Task: estimate the DFT-LDA result for (Ga, Gd)-codoped w-AlN with Ga on 12.5% and Gd on 12.5% of cation sites (stress-free, one quasi-random Al36Ga6Gd6N48 cell) (remark: the same calculation in r2SCAN+rVV10 missed its lab check).
Answer: kt^2 8.1 %

Task: estimate the r2SCAN+rVV10 result for Mg/O co-substituted wurtzite AlN (4.17% of cation sites Mg, 4.17% of anion sites O) (stress-free, one quasi-random Al46Mg2N46O2 cell) (remark: this method missed its lab check).
Answer: kt^2 7.5 %

Q: What does r2SCAN meta-GGA give for wurtzite Al0.75Sc0.25N with Zn on 8.33% of the cation sites and Zr on 8.33% of the cation sites (stress-free, one quasi-random Al28Sc12Zr4Zn4N48 cell) (remark: the same calculation in r2SCAN+rVV10 missed its lab check)?
A: The kt^2 is 19.0 %.

Q: What does r2SCAN+rVV10 give for wurtzite-type AlN with gadolinium substituted on 8.33% of the cation sites ((0001) film at 0% biaxial strain, one quasi-random Al44Gd4N48 cell) (remark: this method missed its lab check)?
A: The kt^2 is 7.9 %.